Calculations on HfO2: monoclinic HfO2 with 2 Al and 2 H added, and 2 Hf and 1 O removed, in charge state +2, structure a21dd0 with PBEsol yield an energy referenced to the starting point of 0.27 eV.
Calculations on SiO2: α-quartz with 1 C and 2 H added, in charge state +2, structure f83f24 with PBEsol yield an energy referenced to the starting point of -4.20 eV.